compound; symmetry; system; functional; remark; surface energy per unit area [J m⁻²]
(131)-oriented LiSrMgSiN3 surface; C2/m; -; r²SCAN; -; 1.29
(061)-oriented Zr2CuGe4 surface; Cmcm; -; r²SCAN; -; 1.37
(021)-oriented Tl4GeS4 surface; Cc; -; r2SCAN+rVV10; -; 0.30
Ba2HfSnO6; Fm-3m; (210) surface; r²SCAN; -; 1.50
CaTa2N3; P63/mcm; (0001) surface; r²SCAN; -; 1.97
potassium aurate(III); Pmmm; (021) surface; r2SCAN+rVV10; -; 0.47
(0001)-oriented RbHfSe2 surface; P-3m1; -; r2SCAN+rVV10; -; 0.44
VO; Pmmn; (201) surface; r²SCAN; -; 1.88
Mn2BeB2; Cmmm; (041) surface; r²SCAN; -; 2.32
(105)-oriented Ni7InAs2 surface; I4/mmm; no spin; r2SCAN+rVV10; -; 1.75
(201)-oriented YCoSn surface; Pnma; -; r²SCAN; -; 1.32
(100)-oriented Lu2ZnSe4 surface; Fd-3m; -; r²SCAN; may be polar; 0.68
(112)-oriented chalcopyrite BeGeAs2 surface; -; -; r²SCAN; may be polar; 1.06
(101)-oriented CrMnB3 surface; Cmcm; -; r²SCAN; -; 2.39
CaPd4P2; P42/mnm; (100) surface; r²SCAN; -; 1.20
(120)-oriented orthorhombic Ru2Ge3 surface; -; -; r²SCAN; perhaps lowered by a distortion; 1.90
(201)-oriented MgNi3P2 surface; C2/m; no spin; r²SCAN; -; 1.34
ZrW7; P4/mmm; (100) surface; r2SCAN+rVV10; -; 3.48
(10-10)-oriented Li2BaMnV2O8 surface; P-3; -; r2SCAN+U; -; 0.85
(210)-oriented Ti6Co7Al16 surface; Fm-3m; -; r²SCAN; -; 2.15
(010)-oriented Pd2Cu5Ga surface; Pbam; -; r²SCAN; -; 1.68
(11-1)-oriented Ba4Ce2In2O11 surface; Pm; -; r²SCAN; may be polar; 0.93
(107)-oriented AcGe2 surface; I41/amd; -; r²SCAN; -; 0.65
(001)-oriented Ca3Bi4 surface; Cmcm; -; r²SCAN; -; 0.45